Calculated properties

Calculations on Lu3NiRh2 (P4/mmm) with r2SCAN yield a colour CIELAB (L*) of 74, a colour CIELAB (a*) of 5, a colour CIELAB (b*) of 21 and a colour CIELAB (C*) of 21.
Calculations on Rh3ZnGa2 (P4/mmm) with r2SCAN yield a colour CIELAB (L*) of 75, a colour CIELAB (a*) of 0.00, a colour CIELAB (b*) of 0.00 and a colour CIELAB (C*) of 1.